DFT results

r2SCAN run on TcTi2O6 [P2/m] finished: shear modulus G = 95 GPa, Young modulus = 249 GPa
r2SCAN+U run on FeP3O9 [Cc] finished: shear modulus G = 49 GPa, Young modulus = 115 GPa
r2SCAN+rVV10 run on Ag4K2Te3 [C2/m] finished: shear modulus G = 9 GPa, Young modulus = 25 GPa
r2SCAN+rVV10 run on MoTeSe [Cm] finished: shear modulus G = 26 GPa, Young modulus = 66 GPa
r2SCAN+U run on MoCrNa2O4 [P2/m] finished: shear modulus G = 76 GPa, Young modulus = 189 GPa
r2SCAN run on CdGaAlSnP4 [I-4] finished: shear modulus G = 42 GPa, Young modulus = 107 GPa
r2SCAN run on Ni2BeSi [P21] finished: shear modulus G = 109 GPa, Young modulus = 279 GPa
r2SCAN+rVV10 run on AgSbTeSe [P3m1] finished: shear modulus G = 13 GPa, Young modulus = 37 GPa
r2SCAN run on CrB4 [Pnnm] finished: shear modulus G = 280 GPa, Young modulus = 632 GPa
r2SCAN run on orthorhombic Co2Si finished: shear modulus G = 117 GPa, Young modulus = 302 GPa; vs experimental value: Young's modulus = 150 GPa
r2SCAN run on BiNb3HfS [P4mm] finished: shear modulus G = 56 GPa, Young modulus = 141 GPa
r2SCAN run on Zr3ScB8 [P6/mmm] finished: shear modulus G = 236 GPa, Young modulus = 529 GPa
r2SCAN run on Al2IrRh [P4/mmm] finished: shear modulus G = 121 GPa, Young modulus = 309 GPa
r2SCAN run on YVO3 [Pnma] finished: shear modulus G = 92 GPa, Young modulus = 239 GPa
r2SCAN run on LiZnTiF7 [R3] finished: shear modulus G = 6 GPa, Young modulus = 15 GPa
r2SCAN run on GaTiFe2 [I4/mmm] finished: shear modulus G = 47 GPa, Young modulus = 127 GPa